Computed values

tetragonal Sr2AuO4 [I4/mmm]
functional: PBEsol+D3(BJ)
density of states N(E) averaged over approximately EF ± 0.2 eV: 0.078 states/eV per atom

L12 NiAu3
functional: revTPSS
density of states N(E) averaged over approximately EF ± 0.2 eV: 0.701 states/eV per atom
energy per atom referenced to the P4/mmm structure: 51.52 meV atom⁻¹

hexagonal ZrV2B6 [P6/mmm]
functional: DFT (LDA)
density of states N(E) averaged over approximately EF ± 0.2 eV: 0.405 states/eV per atom

tetragonal Zr4PdAu [I422]
functional: r2SCAN+SOC
density of states N(E) averaged over approximately EF ± 0.2 eV: 0.937 states/eV per atom